RPBE//rev-vdW-DF2 run on surface reaction HF_ad → F_ad + H_ad on Mo(110) in the presence of 11.6 preadsorbed C per nm², periodic surface cell of 1.12 square nanometres (remark: the layer has a lower arrangement that the search missed; the surface itself rearranges; counts from the reactant's rearranged layer; the search may have missed a lower arrangement of the layer; may include a further rebuilding of the surface; any barrier to entering the layer is left out) finished: E_TS − E(gas-phase reactant) = 0.26 eV
r²SCAN+rVV10//rev-vdW-DF2 run on bond-breaking step HCOOH* → CHOH* + oxygen adatom on ruthenium (0001) with a preadsorbed CO density of 5.9 nm⁻², periodic surface cell of 1.02 square nanometres (remark: the same calculation in rev-vdW-DF2 missed its lab check on clean surfaces' barriers; any barrier to entering the layer is left out) finished: E_TS − E(gas-phase reactant) = -0.22 eV
r²SCAN+rVV10//rev-vdW-DF2 run on O2 dissociation (O2* → 2 O*) on Rh(111) with 1.9 preadsorbed acac ligands per nm², 1.57 nm² cell, acac: acetylacetonate (remark: the same calculation in rev-vdW-DF2 missed its lab check on clean surfaces' barriers; any barrier to entering the layer is left out; the slab's lower magnetic state isn't used) finished: E_TS − E(gas-phase reactant) = -1.64 eV